First-principles data

We ran HSE06 on rutile-type iridium dioxide and found that its lowest zone-center optical phonon frequency (negative if imaginary) is 190.8 1/cm.
We ran HSE06 on SrGaP (space group #129) (in the unit cell of SrSnP) and found that its lowest zone-center optical phonon frequency (negative if imaginary) is -55.63 1/cm.
We ran rev-vdW-DF2 on MoAs2 (space group Fd-3m) and found that its lowest zone-center optical phonon frequency (negative if imaginary) is 36.63 1/cm.
When MgCu2Ga (space group P4/mmm) is calculated with r2SCAN, the lowest zone-center optical phonon frequency (negative if imaginary) is 90.87 1/cm.
We ran rVV10 on Sr3Bi2S4Te2 (space group R-3m) and found that its lowest zone-center optical phonon frequency (negative if imaginary) is 22.42 1/cm.
We ran SevenNet-0 (machine-learned potential) on BaInFeF6 (space group #156) and found that its lowest zone-center optical phonon frequency (negative if imaginary) is -39.65 1/cm.
We ran PET-OMAD-S (machine-learned potential) on Mg4PdAl (space group I422) and found that its lowest zone-center optical phonon frequency (negative if imaginary) is 112.2 1/cm.
We ran PBEsol on ZnHg2Cu3 (space group #164) and found that its lowest zone-center optical phonon frequency (negative if imaginary) is 55.72 1/cm.
When HgHfCl6 (space group #148) (+4.5% strain along the [0001] axis, no transverse cell relaxation) is calculated with r2SCAN, the lowest zone-center optical phonon frequency (negative if imaginary) is 43.24 1/cm, the ⟨ε_∞⟩ is 4.019, the zero-frequency electronic refractive index (directional average) is 2.005 and the refractive index difference n_e − n_o is 0.086.
When silver dicyanamide (space group #62) is calculated with PBEsol, the lowest zone-center optical phonon frequency (negative if imaginary) is -35.45 1/cm, the ⟨ε_∞⟩ is 3.676 and the zero-frequency electronic refractive index (directional average) is 1.917.
When CrMn2Ni (space group #225) ((001) biaxial strain, ε_∥ = +3.6%, ε_⊥ = 0) is calculated with optPBE-vdW (remark: doubtful), the lowest zone-center optical phonon frequency (negative if imaginary) is 177.9 1/cm.
We ran r2SCAN on NaCd2AlSe4 (space group #82) (pressure: 2 GPa) and found that its lowest zone-center optical phonon frequency (negative if imaginary) is 39.95 1/cm, its ⟨ε_∞⟩ is 5.234, its zero-frequency electronic refractive index (directional average) is 2.288 and its refractive index difference n_e − n_o is -0.016.
When YAuAgIn (space group #216) is calculated with PBEsol, the lowest zone-center optical phonon frequency (negative if imaginary) is 79.36 1/cm, the electron-phonon interaction constant lambda is 0.468 and the electron mean free path λ (300 K) is 7.099 nm.
We ran rVV10 on PtI2Br2 (space group #10) and found that its lowest zone-center optical phonon frequency (negative if imaginary) is 42.12 1/cm.
When lithium peroxide (space group #136) (under uniaxial strain of -0.8% in the [100] direction) is calculated with HSE06, the lowest zone-center optical phonon frequency (negative if imaginary) is 135.8 1/cm.
We ran PET-OMat-S (machine-learned potential) on MoWAl (space group #63) and found that its lowest zone-center optical phonon frequency (negative if imaginary) is -55.76 1/cm.
When Li2BaAsP (space group #107) is calculated with PBEsol, the lowest zone-center optical phonon frequency (negative if imaginary) is 87.26 1/cm, the isotropic average of the lattice thermal conductivity tensor at 300 K is 4.529 W/(m K), the 300 K lattice thermal conductivity (LTC) transverse to the c axis is 4.936 W/(m K), the lattice thermal conductivity in the c direction at 300 K is 3.715 W/(m K) and the lattice thermal conductivity (κ_xx + κ_yy + κ_zz)/3 at 300 K with one isotope per element is 4.621 W/(m K).
We ran PET-OMAD-S (machine-learned potential) on Al2NP (space group P-4m2) and found that its lowest zone-center optical phonon frequency (negative if imaginary) is 210.7 1/cm.
When Ca2SCl2 (space group P-3m1) is calculated with r2SCAN+D3(BJ), the lowest zone-center optical phonon frequency (negative if imaginary) is 94.44 1/cm.
When ordered CsAcSe0.5S1.5 (space group #6) (under uniaxial strain of +0.8% in the [100] direction) is calculated with PBEsol, the lowest zone-center optical phonon frequency (negative if imaginary) is 40.46 1/cm, the ⟨ε_∞⟩ is 4.751 and the zero-frequency electronic refractive index (directional average) is 2.180.
When Zn6S3Se2Te (space group #156) ((0001) in-plane biaxial strain of +0.75%) is calculated with SevenNet-l3i5+D3(BJ) (machine-learned potential), the lowest zone-center optical phonon frequency (negative if imaginary) is 22.58 1/cm.
We ran r2SCAN on NaLiTeO4 (space group #82) (under uniaxial strain of +1.6% in the [110] direction) and found that its lowest zone-center optical phonon frequency (negative if imaginary) is 143.0 1/cm.
We ran r2SCAN on MgBeSn2P4 (space group #82) and found that its lowest zone-center optical phonon frequency (negative if imaginary) is 95.89 1/cm, its ⟨ε_∞⟩ is 9.198 and its zero-frequency electronic refractive index (directional average) is 3.033.
When HfZrTi2N4 (space group Pmm2) is calculated with PET-MAD-S 1.6 (machine-learned potential), the lowest zone-center optical phonon frequency (negative if imaginary) is 155.9 1/cm.